{"compound": "LiHf3NiPd2AlSn2", "space_group": "Imm2", "method": "r2SCANh", "magnetic moment [μ_B/atom]": 0.00}
{"compound": "Pb₁₅NiS₃₂", "space_group": "C2, monoclinic", "method": "HSE06", "magnetic moment [μ_B/atom]": 0.00}
{"compound": "Hf₅Ti₂N₈", "space_group": "Cmcm, orthorhombic", "method": "r²SCAN", "magnetic moment [μ_B/atom]": 0.00}
{"compound": "ScHf₇Pt₈Ge₈", "space_group": "F4̄3m, cubic", "method": "r²SCAN", "magnetic moment [μ_B/atom]": 0.00}
{"compound": "W₃Co₂SiC", "space_group": "Fd3̄m, cubic", "method": "r²SCAN", "magnetic moment [μ_B/atom]": 0.44}
{"compound": "CuZn₇Al₇GeP₈S₈", "space_group": "Cm, monoclinic", "method": "r2SCANh", "magnetic moment [μ_B/atom]": 0.00}
{"compound": "SrIn₂S₄", "space_group": "Cccm, orthorhombic", "method": "r²SCAN", "magnetic moment [μ_B/atom]": 0.00}
{"compound": "WMo₂C₃", "space_group": "P6̄m2, hexagonal", "method": "r²SCAN", "magnetic moment [μ_B/atom]": 0.00}
{"compound": "MnFe₄Co₆Si", "space_group": "C2/m, monoclinic", "method": "r²SCAN", "magnetic moment [μ_B/atom]": 2.07}
{"compound": "CaLu₂Rh₂GeSi₂", "space_group": "Cmcm, orthorhombic", "method": "r²SCAN", "magnetic moment [μ_B/atom]": 0.00}
{"compound": "RbSnSb", "space_group": "P63mc", "method": "r2SCAN+rVV10", "magnetic moment [μ_B/atom]": 0.00}
{"compound": "Zr6PtCd", "space_group": "Pm-3", "method": "r²SCAN", "magnetic moment [μ_B/atom]": 0.00}
{"compound": "Ca3GeSe2S2", "space_group": "R-3m", "method": "r2SCAN+rVV10", "magnetic moment [μ_B/atom]": 0.00}
{"compound": "Cu₂CdGeSeS₃", "space_group": "Cm, monoclinic", "method": "r²SCAN", "magnetic moment [μ_B/atom]": 0.00}
{"compound": "Ba₂Cu₂Te", "space_group": "R3̄m, rhombohedral", "method": "r²SCAN", "magnetic moment [μ_B/atom]": 0.00}
{"compound": "Lu2HgO4", "space_group": "C2/m", "method": "r²SCAN", "magnetic moment [μ_B/atom]": 0.00}